First-principles data

compound, system, method, "triply degenerate eigenvalue of the elastic dipole tensor (q = -2, E_F = E_v, > 0 for dilatation of the crystal) [eV]"
germanium (Ge), "zinc at a substitutional site, most stable geometry for each charge state", r²SCAN, 0.7